First-principles data

According to r²SCAN+D3(BJ), YZrP2 (space group R-3m) has a DOS near E_F (about ±0.2 eV) of 0.367 states/eV per atom and a Fermi-surface average of v_F of 6.610 10⁵ m/s. According to LDA+U+SOC, SmCo2B2 (space group I4/mmm) has a DOS near E_F (about ±0.2 eV) of 0.572 states/eV per atom, a largest local spin magnetic moment μ_spin of 5.016 Bohr magnetons and a magnitude of the largest atomic orbital magnetic moment of 3.229 Bohr magnetons.